Calculated properties

Mg2RhIrO6 in R3, no. 146, 193Ir Mössbauer effect / r²SCAN / quadrupole splitting (Ir) 2.25 mm/s / field gradient Vzz (Ir) 14.6 ×10²¹ V/m² / field gradient's asymmetry (Ir) 0.00
Co5Ir in P-62m, no. 189, 193Ir Mössbauer effect / r²SCAN / quadrupole splitting (Ir) -0.14 mm/s / field gradient Vzz (Ir) -0.91 ×10²¹ V/m² / field gradient's asymmetry (Ir) 0.00
YAuGa in C2/m, 197Au Mössbauer spectrum / r²SCAN / quadrupole splitting (Au) 2.46 mm/s / field gradient Vzz (Au) 23.2 ×10²¹ V/m² / field gradient's asymmetry (Au) 0.09
KZnAuTe2 in Cmme, no. 67, 197Au Mössbauer effect / r2SCAN+rVV10 / quadrupole splitting (Au) -4.66 mm/s / field gradient Vzz (Au) -41.2 ×10²¹ V/m² / field gradient's asymmetry (Au) 0.64
Hf2Au2In in P4_2/mnm, no. 136, 197Au Mössbauer effect / r²SCAN / quadrupole splitting (Au) 1.55 mm/s / field gradient Vzz (Au) 13.8 ×10²¹ V/m² / field gradient's asymmetry (Au) 0.59
Y2AuZn3 in Fmmm, no. 69, 197Au Mössbauer effect / r²SCAN / quadrupole splitting (Au) 4.25 mm/s / field gradient Vzz (Au) 40.0 ×10²¹ V/m² / field gradient's asymmetry (Au) 0.06
YHf2Ir2 in I4/mmm, no. 139, 193Ir Mössbauer effect / r²SCAN / quadrupole splitting (Ir) -2.27 mm/s / field gradient Vzz (Ir) -14.7 ×10²¹ V/m² / field gradient's asymmetry (Ir) 0.00
Fe2NiIr in Pmmm, no. 47, 193Ir Mössbauer effect / r²SCAN / quadrupole splitting (Ir) 2.72 mm/s / field gradient Vzz (Ir) 17.4 ×10²¹ V/m² / field gradient's asymmetry (Ir) 0.28
La8AuGe5 in I-4, no. 82, 197Au Mössbauer effect / r²SCAN / quadrupole splitting (Au) -4.10 mm/s / field gradient Vzz (Au) -38.7 ×10²¹ V/m² / field gradient's asymmetry (Au) 0.00
Ca6Au2N3Cl in P-3m1, 197Au Mössbauer spectrum / r²SCAN / quadrupole splitting (Au) 1.68 mm/s / field gradient Vzz (Au) 15.9 ×10²¹ V/m² / field gradient's asymmetry (Au) 0.00
WPd2Au in P4/mmm, 197Au Mössbauer spectrum / r²SCAN / quadrupole splitting (Au) 1.29 mm/s / field gradient Vzz (Au) 12.2 ×10²¹ V/m² / field gradient's asymmetry (Au) 0.00
Rb2HgAuI6 in C2/m, no. 12, 197Au Mössbauer effect / r2SCAN+rVV10 / quadrupole splitting (Au) 1.69 mm/s / field gradient Vzz (Au) 15.9 ×10²¹ V/m² / field gradient's asymmetry (Au) 0.03
TaFeIrPt in Pmmm, no. 47, 193Ir Mössbauer effect / r²SCAN / quadrupole splitting (Ir) 0.69 mm/s / field gradient Vzz (Ir) 3.96 ×10²¹ V/m² / field gradient's asymmetry (Ir) 0.94
Zr2IrGa3 in Cm, 193Ir Mössbauer spectrum / r²SCAN / quadrupole splitting (Ir) 2.41 mm/s / field gradient Vzz (Ir) 13.7 ×10²¹ V/m² / field gradient's asymmetry (Ir) 0.96
FeIrAl2 in P4/mmm, no. 123, 193Ir Mössbauer effect / r²SCAN / quadrupole splitting (Ir) 2.31 mm/s / field gradient Vzz (Ir) 15.0 ×10²¹ V/m² / field gradient's asymmetry (Ir) 0.00
La3AuN in P4/mbm, 197Au Mössbauer spectrum / r2SCAN+rVV10 / quadrupole splitting (Au) -1.41 mm/s / field gradient Vzz (Au) -12.6 ×10²¹ V/m² / field gradient's asymmetry (Au) 0.59